Relaxed structures from a DFT study of the reaction AlH3(N(CH3)3)* → AlH3* + N(CH3)3* on Al/Co-terminated CoAl(110) precovered with 3.3 PF3 per nm²

They can include metastable forms and reference structures, such as a clean host or a free molecule. Learned potentials proposed many of the starting structures, and made any amorphous part.

A slab (Al32Co32F9P3), relaxed in rev-vdW-DF2 with the first 32 atoms held:
76
Lattice="9.8332 0 0 -3.2777 9.2708 0 0 0 27.5" pbc="T T F"
Al 0 0 6
Co 2.458 0 6
Al 4.917 0 6
Co 7.375 0 6
Co -0.819 2.318 6
Al 1.639 2.318 6
Co 4.097 2.318 6
Al 6.555 2.318 6
Al -1.639 4.635 6
Co 0.819 4.635 6
Al 3.278 4.635 6
Co 5.736 4.635 6
Co -2.458 6.953 6
Al 0 6.953 6
Co 2.458 6.953 6
Al 4.917 6.953 6
Co 0.819 1.159 8.007
Al 3.278 1.159 8.007
Co 5.736 1.159 8.007
Al 8.194 1.159 8.007
Al 0 3.477 8.007
Co 2.458 3.477 8.007
Al 4.917 3.477 8.007
Co 7.375 3.477 8.007
Co -0.819 5.794 8.007
Al 1.639 5.794 8.007
Co 4.097 5.794 8.007
Al 6.555 5.794 8.007
Al -1.639 8.112 8.007
Co 0.819 8.112 8.007
Al 3.278 8.112 8.007
Co 5.736 8.112 8.007
Al 4.92 0.001 10.024
Co 7.371 0.002 9.985
Al 1.636 2.314 10.022
Co 4.081 2.328 10.008
Al 6.556 2.316 10.025
Co 8.993 2.329 10.006
Al -1.639 4.639 10.024
Co 0.835 4.623 10.008
Al 3.281 4.64 10.021
Co 5.756 4.624 10.007
Co -2.455 6.95 9.986
Al -0.002 6.953 10.025
Co 2.441 6.968 10.007
Al 4.919 6.957 10.002
Co -0.802 9.255 10.006
Al 6.553 9.268 10.003
Co 0.805 1.139 11.916
Co 5.739 1.164 11.935
Co -0.816 5.798 11.935
Co 4.115 5.82 11.914
Co 5.736 8.112 11.938
Al 3.265 1.151 12.049
Al -0.003 3.462 12.049
Al 4.912 3.491 12.047
Al 1.654 5.795 12.048
Al 8.207 1.127 12.099
Co 2.46 3.48 12.117
Co 7.377 3.479 12.117
Al 6.545 5.822 12.1
Al -1.673 8.113 12.099
Co 0.821 8.115 12.116
Al 3.308 8.112 12.1
P 2.433 3.441 14.164
P 7.35 3.453 14.162
P 0.805 8.082 14.162
F 2.99 2.174 14.949
F 5.966 3.385 14.943
F 1.053 3.539 14.948
F 1.197 6.753 14.944
F 8.06 2.284 14.97
F 3.201 4.531 15.013
F 7.965 4.653 14.996
F -0.532 8.368 14.97
F 1.737 9.057 14.995
